We ran optB86b-vdW on CN2Ta2Ti in P3m1 and found that its density of states within about 0.2 eV of the Fermi level is 0.533 states/eV per atom, its spin polarisation near the Fermi level is 11.60 % and its largest spin moment on one atom is 0.414 μB.
We ran hybrid DFT (HSE06) on Zr2RuN3 in P-3m1 and found that its density of states within about 0.2 eV of the Fermi level is 0.291 states/eV per atom.